Calculated properties

Ag4BC3 (P-6m2) by SevenNet-0 (machine-learned potential) (remark: doubtful: the cell and its end members may not have kept one structure) → enthalpy of mixing ΔH_mix from the P63/mmc end members AgB and AgC -51.40 meV/atom
Ag2BC (P-6m2) by SevenNet-0 (machine-learned potential) (remark: doubtful: the cell and its end members may not have kept one structure) → enthalpy of mixing ΔH_mix from the P63/mmc end members AgB and AgC -65.34 meV/atom